First-principles data

At the r2SCAN+D3(BJ)-ATM level, Au5Ta in Cmmm shows a volume of 17.4 Å3/atom.